When Y11W12SbO48 (Cm) is calculated with HSE, the density ρ is 7.23 g/cm³ and the formation energy with respect to competing phases is 179 meV atom⁻¹.